Crystal, Case, Theory, Remark, Infrared intensity per cell for polarization perpendicular to the surface [km/mol]
"α-quartz SiO2(10-10), vicinal silanol density 7.6 nm⁻²", "band of the symmetric Si-C stretch of CH3 bonded to Si (mixed with the symmetric Si-O stretch of O bonded to two Si; one mode per cell) at the reacting site after the step O-H* + SiMe3(NMe2) → O-SiMe3* + HNMe2, cell covering 1.3 square nanometres", PBEsol, "not checked against measurements; the product may have lower forms; less sure, as it couples to atoms that were held", 2.4
"1 ML Ge/Si(001)-2×1, otherwise H-covered", "band of the antisymmetric Si-H stretch of SiH2 bonded to two Ge (one mode per cell) at the reacting site before the step SiH2* → Si* + H2(g) (bridging the two atoms of one dimer (Ge and Ge)), cell covering 2.4 square nanometres", PBEsol, not checked against measurements, 0.0